Relaxed structures from a DFT study of a free-standing 1.08 nm diameter [2-1-10] nanowire of Ni2Al3 (P-3m1); 27 atoms per repeat

They can include metastable forms, forms that only their symmetry keeps from distorting, and reference structures, such as a clean host or a free molecule. Many lattices were held, and may come from another functional.

A wire (16 Al and 11 Ni atoms), relaxed in PBEsol:
27
Lattice="4.0005 0 0 0 21.7 0 0 -10.85 18.7928" pbc="T F F"
Al 2 3.403 5.481
Al 0 6.672 5.45
Ni 2 5.625 6.36
Ni 0 2.191 6.486
Ni 0 9.005 6.455
Al 2 1.082 6.782
Al 2 7.923 6.939
Al 0 4.456 7.128
Ni 0 6.767 7.832
Ni 2 3.313 7.906
Ni 2 10.032 7.852
Al 0 2.151 8.842
Al 2 5.674 8.757
Al 0 9.126 8.769
Al 0 6.833 10.236
Al 2 3.426 10.253
Al 2 9.895 10.281
Ni 0 2.192 11.242
Ni 2 5.715 11.166
Ni 0 8.98 11.229
Al 2 1.115 11.673
Al 0 4.56 11.856
Al 2 8.042 12.258
Ni 0 6.77 12.625
Ni 2 3.351 12.68
Al 0 2.551 13.605
Al 2 5.625 13.559

A wire (16 Al and 11 Ni atoms), relaxed in r2SCAN:
27
Lattice="4.0005 0 0 0 21.7 0 0 -10.85 18.7928" pbc="T F F"
Al 2 3.387 5.487
Al 0 6.674 5.461
Ni 2 5.621 6.359
Ni 0 2.174 6.49
Ni 0 8.999 6.454
Al 2 1.073 6.744
Al 2 7.92 6.96
Al 0 4.446 7.095
Ni 0 6.766 7.834
Ni 2 3.308 7.907
Ni 2 10.04 7.867
Al 0 2.177 8.841
Al 2 5.653 8.755
Al 0 9.128 8.776
Al 0 6.826 10.235
Al 2 3.432 10.255
Al 2 9.881 10.295
Ni 0 2.197 11.242
Ni 2 5.716 11.161
Ni 0 8.976 11.229
Al 2 1.133 11.649
Al 0 4.567 11.87
Al 2 8.051 12.274
Ni 0 6.776 12.622
Ni 2 3.352 12.69
Al 0 2.556 13.598
Al 2 5.648 13.551
